With r2SCAN, we obtain for Ca8NiAu2 (space group C2/m) a formation energy from the elements of -0.34 eV per atom.
With r2SCAN, we obtain for Rh2FeW (space group No. 139) a formation energy from the elements of -0.17 eV per atom.